{"compound": "Na3InI2Cl4", "space_group": "P-1", "method": "DD-r2SCANH", "calculated band gap [eV]": 4.67}
{"compound": "spinel ZnSc2O4", "method": "PET-MAD-S 1.6 (machine-learned potential)", "remark": "without LO-TO splitting", "highest optical phonon frequency at Γ [cm-1]": 628}
{"compound": "Al4Ga2Sb5As", "space_group": "R3", "method": "r2SCAN", "electron effective mass [m_e]": 0.16}
{"compound": "MgNiO2", "space_group": "Pmmm", "system": "-3% axial strain in the [001] direction", "method": "AM05", "maximum site-projected spin moment [μB]": 1.159, "strain energy per atom [meV/atom]": 9.207, "σ (uniaxial, tension positive) [GPa]": -11.10}
{"compound": "Ga7PAs6", "space_group": "R3m", "method": "r2SCAN+D4", "V/N [Å³ per atom]": 22.1}
{"compound": "VIr3", "space_group": "P6_3/mmc", "method": "HSE06", "lowest optical-branch frequency at the BZ center (negative for an imaginary mode) [cm-1]": 86.59}
{"compound": "MgRh2NiC", "space_group": "P4/mmm", "system": "(110) in-plane biaxial strain of -1.6%", "method": "OFR2", "calculated band gap [eV]": 0.00}
{"compound": "Mg3SSe2", "space_group": "Immm", "system": "pressurized to 2.5 GPa", "method": "HSE06", "calculated band gap [eV]": 2.96}